{"compound": "NbAs", "space_group": "I4_1md", "method": "r2SCAN", "avg. Bader vol. (Nb) [Å³]": 15.1, "avg. Bader vol. (As) [Å³]": 20.1}
{"compound": "V2Ba2O7", "space_group": "C2/m", "method": "r2SCAN", "avg. Bader vol. (Ba) [Å³]": 26.5, "avg. Bader vol. (V) [Å³]": 7.8, "avg. Bader vol. (O) [Å³]": 18.9}